{"compound": "Ni2PtSn4", "space_group": "R-3m", "method": "r2SCAN", "formation energy from the elements [eV per atom]": -0.3}
{"compound": "Fe2OsTe6", "space_group": "P-31m", "system": "temperature: 300", "method": "Boltzmann equation in r²SCAN", "r2SCAN direction-averaged lattice thermal conductivity κL at 300 K [W m⁻¹ K⁻¹]": 10.7, "lowest directional κL at 300 K (r2SCAN, phonon BTE) [W m⁻¹ K⁻¹]": 9.95, "max-to-min anisotropy ratio of the phonon thermal conductivity at 300 K from r²SCAN BTE calculations": 1.22, "mean relative phonon linewidth at 300 K (BTE, r2SCAN) [%]": 0.36, "off-diagonal fraction κOD/κL at 300 K (BTE, r2SCAN) [%]": 1.06}
{"compound": "hcp Al", "space_group": "P63/mmc", "system": "(20-21) surface", "measured": "Al (fcc, Fm-3m): mean surface energy 1.169 J/m² (polycrystal, ultrasonic measurement)", "method": "r2SCAN", "surface energy [J m-2]": 0.9}
{"compound": "Si3B4O12", "space_group": "C2", "method": "HSE06", "calculated energy gap [eV]": 8.1}
{"compound": "KTlSe", "space_group": "Pnma", "method": "at 0 K, the Pockels tensor", "maximum clamped Pockels coefficient r^S [pm/V]": 0.00, "clamped n³r/ε in the optimal direction (ε parallel to the applied field) [pm/V]": 0.00, "largest product of refractive index cubed and clamped Pockels coefficient [pm/V]": 0.00}
{"compound": "Ti4NbCN4", "space_group": "I4/mmm", "method": "r2SCAN", "crystal density [g cm⁻³]": 5.92, "cohesive energy Ec [eV per atom]": 6.84, "density of states at the Fermi level [per eV per atom]": 0.416}
{"compound": "Cu2Ti3Nb2O12", "space_group": "C2", "method": "HSE06", "ε_inf": 4.87, "lowest optical phonon frequency at Γ [1/cm]": 31, "highest Γ-point phonon frequency including LO–TO splitting [1/cm]": 940}
{"compound": "ordered Hg0.25Cd0.75Se2", "space_group": "R-3", "method": "r²SCAN+rVV10", "mean atomic volume [A^3/atom]": 25}
{"compound": "2H-gallium(II) sulfide", "measured": "formation enthalpy -50 kcal/mol (298 K)", "method": "HSE06+D3", "formation energy from the elements [eV per atom]": -0.8}
{"compound": "ZrTi2", "space_group": "P6/mmm", "method": "r2SCAN", "charge-current spin polarization Pj (majority spin positive) [%]": 0.00, "smallest principal value of the plasma frequency tensor [eV]": 2.61, "largest principal plasma frequency [eV]": 2.68, "ρ0λ [10⁻¹⁶ Ω m²]": 19.8, "ρ × λ (best axis) [10⁻¹⁶ Ω m²]": 19.2, "ρ0λ along the worst transport axis [10⁻¹⁶ Ω m²]": 20.0}
{"compound": "KCaWReO8", "space_group": "P2/c", "method": "r2SCAN", "crystal density [g cm⁻³]": 5.52, "formation energy ΔEcp relative to the most competing phases [meV per atom]": 22, "cohesive energy Ec [eV per atom]": 5.87}
{"compound": "CaW4C4", "space_group": "I4/m", "system": "(130) surface plane", "method": "PBEsol", "workfunction [eV]": 4.1}